Computed values

Task: estimate the r²SCAN+rVV10 result for Tl8SeI3Cl3 (R-3m).
Answer: electric field gradient V_zz at Cl -1.49 ×10²¹ V/m², asymmetry parameter of the electric field gradient at Cl 0.73, unsigned quadrupole coupling constant (QCC) of Cl 2.95 MHz and highest NQR transition frequency for Cl 1.60 MHz

Task: estimate the r²SCAN+U result for Ag2 Cl4 Ni1 (Cmmm).
Answer: electric field gradient V_zz at Ag -3.33 ×10²¹ V/m², asymmetry parameter of the electric field gradient at Ag 0.08, electric field gradient V_zz at Ni -0.56 ×10²¹ V/m², asymmetry parameter of the electric field gradient at Ni 0.48, unsigned quadrupole coupling constant (QCC) of Ni 2.21 MHz and highest NQR transition frequency for Ni 1.15 MHz

Q: What does r2SCAN meta-GGA give for As1 Ca3 O6 (Cmc2₁)?
A: The electric field gradient V_zz at As is -0.85 ×10²¹ V/m², the asymmetry parameter of the electric field gradient at As is 0.40, the unsigned quadrupole coupling constant (QCC) of As is 6.36 MHz and the highest NQR transition frequency for As is 3.26 MHz.

Q: What does r2SCAN meta-GGA give for Al2 Au3 Cu4 (P-1)?
A: The electric field gradient V_zz at Al is 0.61 ×10²¹ V/m², the asymmetry parameter of the electric field gradient at Al is 0.71, the unsigned quadrupole coupling constant (QCC) of Al is 2.14 MHz and the highest NQR transition frequency for Al is 0.596 MHz.